HfIrGe (space group Pnma) (r2SCAN-optimized geometry with lattice parameters b < a < c) was studied in DFT (PBEsol), where its mean Fermi velocity equals 2.93 ×10⁵ m/s.

KRh2P2 (space group I4/mmm) (r2SCAN structure) was studied in HSE06 hybrid DFT, where its mean Fermi velocity equals 7.19 ×10⁵ m/s.

Within LAK, La2Rh2Cd (space group P4/mbm) (r2SCAN-relaxed structure) is found to have a mean Fermi velocity of 3.39 ×10⁵ m/s.

hexagonal Ni3Sn (r2SCAN-relaxed structure) was studied in LAK, where its mean Fermi velocity equals 4.17 ×10⁵ m/s.

Y2Rh3Ge (space group R-3m) (r2SCAN-relaxed structure) was studied in HSE06 hybrid DFT, where its mean Fermi velocity equals 6.01 ×10⁵ m/s.

Within HSE06 hybrid DFT, CsRu2As2 (space group I4/mmm) (r2SCAN structure) is found to have a mean Fermi velocity of 4.74 ×10⁵ m/s.

SrAu2Ge2 (space group I4/mmm) (r2SCAN-relaxed structure) was studied in HSE06 hybrid DFT, where its mean Fermi velocity equals 11.1 ×10⁵ m/s.

Within DFT (PBEsol), Y4Co3Ga16 (space group P4/mmm) (r2SCAN-relaxed structure) is found to have a mean Fermi velocity of 5.54 ×10⁵ m/s.

Within DFT (PBEsol), LuPd2Sn (space group Fm-3m) (r2SCAN-relaxed structure) is found to have a mean Fermi velocity of 6.39 ×10⁵ m/s.

tetragonal calcium disilicide (r2SCAN-relaxed structure) was studied in DFT (PBEsol), where its mean Fermi velocity equals 7.19 ×10⁵ m/s.

Within LAK, Lu3Ni2Ge3 (space group Cmcm) (r2SCAN-relaxed structure, a < b < c) is found to have a mean Fermi velocity of 4.66 ×10⁵ m/s.

Within DFT (PBEsol), Ta3Ni2Si (space group Fd-3m) (r2SCAN structure) is found to have a mean Fermi velocity of 1.47 ×10⁵ m/s.

alpha-TiAu (r2SCAN-relaxed structure) was studied in DFT (PBEsol), where its mean Fermi velocity equals 4.47 ×10⁵ m/s.

Within HSE06 hybrid DFT, AlB2-type CaGa2 (space group P6/mmm) (r2SCAN structure) (remark: the lattice has imaginary phonons at 295 K in one or more functionals) is found to have a mean Fermi velocity of 7.58 ×10⁵ m/s.

La2InGe2 (space group P4/mbm) (r2SCAN structure) was studied in r2SCAN meta-GGA, where its mean Fermi velocity equals 4.79 ×10⁵ m/s.

1T-platinum ditelluride (r2SCAN-relaxed structure) was studied in DFT (PBEsol) (remark: without dispersion, so weakly bound layers or chains may lie too far apart), where its mean Fermi velocity equals 6.35 ×10⁵ m/s.